DFT results

LAK on r²SCAN geometries gives a Ga atom (bonded to 4 O; 3.62 Å from the defect) at an O vacancy holding one H (charge -1; as H on metal; the missing O was bonded to 2 In and 1 Ga; nearest metals Zn at 1.7 Å, In at 2.0 Å, In at 2.5 Å, Zn at 3.0 Å and Ga at 3.5 Å) in amorphous phase of InGaZnO₄ (270 K/ps quench) (remark: such values missed their lab check; a learned potential made the glass; it may ionize in a larger cell; metals trap two of the electrons, and in HSE06 such forms are almost never as stable as charge +1; the sign means little, as η is near 1) a ⁷¹Ga C_Q of -17.4 MHz.
HSE06 on r²SCAN geometries predicts that a Ga atom (with a share of the trapped electrons; neighbours O at 1.80, 1.88 and 1.90 Å; nearest metal Zn at 2.56 Å; 1.65 Å from the defect) at an O vacancy (charge 0; the missing O was bonded to 1 Ga and 3 Zn; nearest metals Zn at 1.5 Å, Ga at 1.7 Å, Zn at 1.8 Å, Zn at 2.5 Å and Ga at 3.3 Å) in amorphous Ga-Zn-O with Ga:Zn = 1:1 (remark: such values missed their lab check; a learned potential made the glass; the sign means little, as η is near 1) has a ⁷¹Ga C_Q of 18.5 MHz and a quadrupolar asymmetry of 0.93.
HSE06 on r²SCAN geometries gives a Ga atom (bonded to 5 O; 3.33 Å from the defect) at an O vacancy holding two H (charge +2; as one H on metal and a hydroxyl; the missing O was bonded to 3 In and 1 Zn; nearest metals In at 2.0 Å, Zn at 2.1 Å, In at 2.3 Å, In at 2.7 Å and Ga at 3.1 Å) in amorphous multicomponent oxide with In, Ga and Zn cations in a mole ratio of 4:2:3 (remark: such values missed their lab check; a learned potential made the glass) a ⁷¹Ga C_Q of 11.6 MHz.
LAK on r²SCAN geometries predicts that a Ga atom (neighbours O at 1.81, 1.83, 1.83 and 1.92 Å; nearest metal Zn at 3.24 Å; 2.41 Å from the defect) at interstitial H (charge +1; as a hydroxyl; nearest metals Zn at 2.2 Å, Ga at 2.4 Å, In at 2.5 Å, In at 2.8 Å and In at 2.9 Å) in amorphous In-Ga-Zn oxide (In:Ga:Zn = 5:1:3) (remark: such values missed their lab check; a learned potential made the glass) has a ⁷¹Ga C_Q of 20.6 MHz and a quadrupolar asymmetry of 0.47.
LAK on r²SCAN geometries gives a Ga atom (bonded to 4 O at 1.80 to 1.86 Å) in amorphous In-Ga-Zn oxide (In:Ga:Zn = 1:3:2) (defect-free, quenched sample 2) (remark: such values missed their lab check; a learned potential made the glass) a ⁷¹Ga C_Q of -13.9 MHz.
HSE06 on r²SCAN geometries predicts that a Ga atom (with a share of the trapped electrons; neighbours O at 1.84, 1.87 and 1.89 Å; nearest metal In at 2.83 Å; 1.77 Å from the defect) at an O vacancy (charge 0; the missing O was bonded to 2 In and 2 Ga; nearest metals Ga at 1.8 Å, In at 1.9 Å, Ga at 2.2 Å, In at 2.7 Å and Ga at 3.3 Å) in amorphous In-Ga-O with In:Ga = 3:1 (remark: such values missed their lab check; a learned potential made the glass; it may ionize in a larger cell) has a ⁷¹Ga C_Q of -10.6 MHz and a quadrupolar asymmetry of 0.84.
r2SCAN predicts that a Ga atom (bonded to 4 O; 3.32 Å from the defect) at interstitial H (charge +1; as a hydroxyl; nearest metals In at 2.5 Å, Zn at 2.5 Å, Zn at 2.5 Å, Ga at 2.9 Å and In at 3.2 Å) in amorphous multicomponent oxide with In, Ga and Zn cations in a mole ratio of 1:1:2 (remark: such values missed their lab check; a learned potential made the glass; the sign means little, as η is near 1) has a ⁷¹Ga C_Q of 13.4 MHz and a quadrupolar asymmetry of 0.99.
LAK on r²SCAN geometries gives a Ga atom (bonded to 4 O; to 5 O without the defect; 2.30 Å from the defect) at an O vacancy (charge +2; the missing O was bonded to 3 Ga; nearest metals Ga at 2.1 Å, Ga at 2.1 Å, Ga at 2.3 Å, Ga at 2.7 Å and Ga at 3.1 Å) in amorphous form of Ga₂O₃ (remark: such values missed their lab check; a learned potential made the glass) a ⁷¹Ga C_Q of 15.7 MHz.
r2SCAN gives a Ga atom (bonded to 4 O at 1.80 to 1.90 Å) in amorphous multicomponent oxide with In, Ga and Zn cations in a mole ratio of 2:2:1 (defect-free, quenched sample 8) (remark: such values missed their lab check; a learned potential made the glass) a ⁷¹Ga C_Q of 21.6 MHz and a quadrupolar asymmetry of 0.34.
LAK on r²SCAN geometries predicts that a Ga atom (bonded to 4 O; 3.64 Å from the defect) at an O vacancy holding two H (charge 0; as two H on metals; the missing O was bonded to 4 Zn; nearest metals Zn at 1.9 Å, Zn at 2.0 Å, Zn at 2.1 Å, Zn at 2.1 Å and Zn at 3.7 Å) in amorphous multicomponent oxide with In, Ga and Zn cations in a mole ratio of 1:1:4 (remark: such values missed their lab check; a learned potential made the glass; includes a lasting rearrangement of the glass) has a ⁷¹Ga C_Q of 22.0 MHz.
r2SCAN predicts that a Ga atom (bonded to 5 O; 3.15 Å from the defect) at an O vacancy holding two H (charge +2; as one H on metal and a hydroxyl; the missing O was bonded to 3 In; nearest metals In at 1.9 Å, In at 2.1 Å, In at 2.3 Å, In at 3.1 Å and Ga at 3.3 Å) in amorphous In-Ga-Zn oxide (In:Ga:Zn = 2:1:1) (remark: such values missed their lab check; a learned potential made the glass) has a ⁷¹Ga C_Q of 17.3 MHz and a quadrupolar asymmetry of 0.29.
r²SCAN with semicore states gives a Ga atom (bonded to 4 O at 1.81 to 1.90 Å) (the higher in coupling of 2 such) in amorphous multicomponent oxide with In, Ga and Zn cations in a mole ratio of 2:3:1 (defect-free, quenched sample 2) (remark: such values missed their lab check; a learned potential made the glass) a ⁷¹Ga C_Q of 21.4 MHz.
LAK on r²SCAN geometries gives a Ga atom (bonded to 5 O; to 4 O without the defect; 3.91 Å from the defect) at interstitial H (charge -1; as a hydroxyl; nearest metals In at 2.5 Å, In at 2.6 Å, In at 2.6 Å, Ga at 2.9 Å and In at 3.0 Å) in amorphous multicomponent oxide with In, Ga and Zn cations in a mole ratio of 1:2:1 (remark: such values missed their lab check; a learned potential made the glass; it may ionize in a larger cell; metals trap two of the electrons, and in HSE06 such forms are almost never as stable as charge +1; includes a lasting rearrangement of the glass) a ⁷¹Ga C_Q of 13.4 MHz.
HSE06 on r²SCAN geometries predicts that a Ga atom (bonded to 5 O at 1.86 to 2.28 Å) in amorphous multicomponent oxide with In, Ga and Zn cations in a mole ratio of 1:4:1 (defect-free, quenched sample 1) (remark: such values missed their lab check; a learned potential made the glass) has a ⁷¹Ga C_Q of -10.0 MHz.
LAK on r²SCAN geometries gives a Ga atom (bonded to 5 O; 3.13 Å from the defect) at an O vacancy holding one H (charge -1; as H on metal; the missing O was bonded to 3 Ga; nearest metals Ga at 1.6 Å, Ga at 1.8 Å, Ga at 2.1 Å, Ga at 3.4 Å and Ga at 3.4 Å) in amorphous Ga-Zn-O with Ga:Zn = 5:1 (remark: such values missed their lab check; a learned potential made the glass; metals trap two of the electrons, and in HSE06 such forms are almost never as stable as charge +1) a ⁷¹Ga C_Q of 8.8 MHz.
HSE06 on r²SCAN geometries predicts that a Ga atom (with a share of the trapped electrons; neighbours O at 1.96, 1.97 and 1.99 Å; nearest metal Zn at 2.54 Å; 1.52 Å from the defect) at an O vacancy (charge 0; the missing O was bonded to 1 In, 1 Ga and 1 Zn; nearest metals Ga at 1.5 Å, Zn at 1.7 Å, In at 2.4 Å, Zn at 3.2 Å and In at 3.7 Å) in amorphous In-Ga-Zn oxide (In:Ga:Zn = 5:1:6) (remark: such values missed their lab check; a learned potential made the glass) has a ⁷¹Ga C_Q of -22.9 MHz and a quadrupolar asymmetry of 0.87.
HSE06 on r²SCAN geometries predicts that a Ga atom (neighbours O at 1.84, 1.93, 1.94, 1.97 and 1.99 Å; nearest metal Ga at 3.02 Å; 2.48 Å from the defect) at interstitial H (charge +1; as a hydroxyl; nearest metals Ga at 2.5 Å, Ga at 2.5 Å, Ga at 2.7 Å, Ga at 3.3 Å and Ga at 3.5 Å) in amorphous In-Ga-O with In:Ga = 1:2 (remark: such values missed their lab check; a learned potential made the glass; the sign means little, as η is near 1) has a ⁷¹Ga C_Q of -11.7 MHz and a quadrupolar asymmetry of 0.94.
HSE06 on r²SCAN geometries gives a Ga atom (bonded to 4 O at 1.78 to 1.90 Å) in amorphous multicomponent oxide with In, Ga and Zn cations in a mole ratio of 2:1:2 (defect-free, quenched sample 2) (remark: such values missed their lab check; a learned potential made the glass) a ⁷¹Ga C_Q of -24.8 MHz.
r2SCAN predicts that a Ga atom (bonded to 4 O; 2.70 Å from the defect) at interstitial H (charge -1; as H on metal; nearest metals Ga at 1.7 Å, In at 2.0 Å, Ga at 2.7 Å, In at 3.3 Å and In at 3.3 Å) in amorphous In-Ga-O with In:Ga = 1:1 (remark: such values missed their lab check; a learned potential made the glass; usually not the lowest form at this charge; the sign means little, as η is near 1) has a ⁷¹Ga C_Q of 22.3 MHz and a quadrupolar asymmetry of 0.97.
r2SCAN predicts that a Ga atom (bonded to 4 O; 3.70 Å from the defect) at an O vacancy (charge 0; the missing O was bonded to 1 In and 2 Ga; nearest metals In at 1.5 Å, Ga at 1.8 Å, Ga at 2.5 Å, Ga at 3.4 Å and Ga at 3.7 Å) in amorphous In-Ga-O with In:Ga = 1:5 (remark: such values missed their lab check; a learned potential made the glass) has a ⁷¹Ga C_Q of 15.5 MHz and a quadrupolar asymmetry of 0.85.